Mn2Fe2Co (010) surface (Fmmm, orthorhombic), 7.9 Å thick layer by DFT-PBEsol => work function 5.01 eV
Mg2BiN (R-3m), (11-20) surface, 9.9 Å film by DFT-HSE06 (remark: doubtful) => work function 4.26 eV
Co3PtPd (R3m), (11-20) surface, 7.9 Å film by optPBE-vdW => work function 4.91 eV
PdBr3 (C2/m, monoclinic), 2D slab, 3-layer by r2SCAN+D3(BJ) => work function 5.99 eV